First-principles data

| Crystal | Case | Theory | Remark | Result |
|---|---|---|---|---|
| molybdenum (100) surface, bare before adsorption, with 10.1 × 10¹⁴ Cl atoms/cm² adsorbed | reaction 1/2 Cl2(g) → Cl(surface), 0.79 nm² surface cell | rev-vdW-DF2//r²SCAN+rVV10 | r2SCAN+rVV10 missed its lab check; r2SCAN+rVV10's magnetism here may be an artefact | cumulative average reaction energy up to this coverage, starting from zero -2.83 eV; incremental reaction energy, averaged from 7.6 per nm² up to this coverage -2.24 eV |
| Br-covered TiN(100) at a coverage of 8.4 Br atoms/nm², starting from the clean surface | reaction Br(g) → Br(surface), 0.71 nm² surface cell | rev-vdW-DF2//r²SCAN+rVV10 | not checked against measurements | cumulative average reaction energy up to this coverage, starting from zero -2.88 eV |
| initially bare Cu(111), after adsorbing 1.5 S per nm² | reaction S(g) → S(surface), 0.66 nm² cell | r²SCAN+rVV10 | this method missed its lab check | cumulative average reaction energy up to this coverage, starting from zero -4.72 eV |
| initially bare RuAl(110), after adsorbing 12.0 F per nm² | reaction HF(g) → F(surface) + 1/2 H2(g), 1.00 nm² cell | RPBE//r²SCAN+rVV10 | r2SCAN+rVV10 missed its lab check; a rebuilt layer, which a real surface needn't reach; r2SCAN+rVV10's magnetism here may be an artefact | cumulative average reaction energy up to this coverage, starting from zero -1.06 eV |
| initially bare AlN(10-10), after adsorbing 4.3 HCl per nm² | reaction HCl(g) → HCl(surface, split or whole), 0.93 nm² cell | HSE06//r²SCAN+rVV10 | not checked against measurements | cumulative average reaction energy up to this coverage, starting from zero -3.32 eV; incremental reaction energy, averaged from 3.2 per nm² up to this coverage -3.36 eV |
| Si(100)-p(2×2) + 13.5 Br/nm², adsorbed on the bare buckled-dimer surface | reaction 1/2 Br2(g) → Br(surface), 1.18 nm² surface cell | rev-vdW-DF2//r²SCAN+rVV10 | r2SCAN+rVV10 missed its lab check on metals; a rebuilt layer, which a real surface needn't reach | cumulative average reaction energy up to this coverage, starting from zero -1.59 eV; incremental reaction energy, averaged from 10.2 per nm² up to this coverage -1.11 eV |
| amorphous HfO2 with 5.0 oxygen atoms per nm² of its clean surface exchanged for fluorine at 2 F per O | reaction O(surface) + 2 HF(g) → 2 F(surface) + H2O(g), 1.20 nm² surface cell | r²SCAN+rVV10 | not checked against measurements; a rebuilt layer, which a real surface needn't reach; one patch of a glass that a learned potential made | cumulative average reaction energy up to this coverage, starting from zero -2.17 eV; incremental reaction energy, averaged from 2.5 per nm² up to this coverage -1.86 eV |
| aluminum (111) surface, bare before adsorption, with 10.9 × 10¹⁴ I atoms/cm² adsorbed | reaction HI(g) → I(surface) + 1/2 H2(g), 0.83 nm² surface cell | r²SCAN+rVV10 | this method missed its lab check; a rebuilt layer, which a real surface needn't reach | cumulative average reaction energy up to this coverage, starting from zero -1.18 eV |
| F-substituted hydroxylated β-Ga2O3(010) (2.9 OH/nm² replaced, out of 5.8 terminal and 5.8 bridging OH/nm²) | reaction OH(surface) + 1/2 F2(g) → F(surface) + 1/2 O2(g) + 1/2 H2(g), 1.37 nm² surface cell | r²SCAN+rVV10 | not checked against measurements | cumulative average reaction energy up to this coverage, starting from zero -0.74 eV |
| fluorinated rutile SnO2(110) slab (initially 4.7 terminal F nm⁻² and 4.7 μ-F nm⁻²) with 2.3 O nm⁻² exchanged for 2 F each | reaction O(surface) + 2 HF(g) → 2 F(surface) + H2O(g), 1.29 nm² surface cell | rev-vdW-DF2//r²SCAN+rVV10 | not checked against measurements; a rebuilt layer, which a real surface needn't reach; sensitive to the slab's thickness | cumulative average reaction energy up to this coverage, starting from zero -0.15 eV; incremental reaction energy, averaged from 1.6 per nm² up to this coverage -0.49 eV |
| clean (101) surface of anatase TiO2 with 7.8 O nm⁻² exchanged for F at a ratio of 2 F per O | reaction O(surface) + 2 HF(g) → 2 F(surface) + H2O(g), 1.16 nm² surface cell | RPBE//r²SCAN+rVV10 | not checked against measurements; a rebuilt layer, which a real surface needn't reach | cumulative average reaction energy up to this coverage, starting from zero -0.95 eV; incremental reaction energy, averaged from 5.2 per nm² up to this coverage -0.75 eV |
| tungsten (110) surface, bare before adsorption, with 14.2 × 10¹⁴ H atoms/cm² adsorbed | reaction H(g) → H(surface), 0.85 nm² surface cell | r²SCAN+rVV10 | this method missed its lab check | cumulative average reaction energy up to this coverage, starting from zero -3.16 eV |
| initially bare Si0.5Ge0.5(100), with buckled dimers (p(2×2)), after adsorbing 6.5 Br per nm² | reaction HBr(g) → Br(surface) + 1/2 H2(g), 1.23 nm² cell | r²SCAN+rVV10 | this method missed its lab check on metals; one random arrangement of the alloy | cumulative average reaction energy up to this coverage, starting from zero -1.68 eV |
| silver (111) surface, bare before adsorption, with 4.6 × 10¹⁴ I atoms/cm² adsorbed | reaction HI(g) → I(surface) + 1/2 H2(g), 0.86 nm² surface cell | RPBE//r²SCAN+rVV10 | r2SCAN+rVV10 missed its lab check | cumulative average reaction energy up to this coverage, starting from zero -0.95 eV |
| rearranged bare β-Si3N4(0001) after 3-for-1 replacement of nitrogen by fluorine (1.3 N replaced per nm²) | reaction N(surface) + 3 HF(g) → 3 F(surface) + NH3(g), 1.50 nm² surface cell | rev-vdW-DF2//r²SCAN+rVV10 | not checked against measurements; a rebuilt layer, which a real surface needn't reach; its edge-sharing tetrahedra may be unusually reactive | cumulative average reaction energy up to this coverage, starting from zero -8.03 eV; incremental reaction energy, averaged from 0.7 per nm² up to this coverage -8.64 eV |
| platinum (111) surface, bare before adsorption, with 1.2 × 10¹⁴ H atoms/cm² adsorbed | reaction 1/2 H2(g) → H(surface), 0.80 nm² surface cell | RPBE//r²SCAN+rVV10 | r2SCAN+rVV10 missed its lab check; r2SCAN+rVV10's magnetism here may be an artefact | cumulative average reaction energy up to this coverage, starting from zero -0.41 eV |